Calculated properties

ZrO2 (polar orthorhombic Pca2₁) doped with Ba on 3.12% of the cation sublattice and charge-balanced by vacancies on 1.56% of O sites, (001) film at -2% biaxial strain, one quasi-random Zr31BaO63 cell
functional: r2SCAN
remark: not checked against measurements
lattice parameter a: 5.202 Å
b-axis lattice parameter: 4.973 Å
unit-cell edge c: 5.192 Å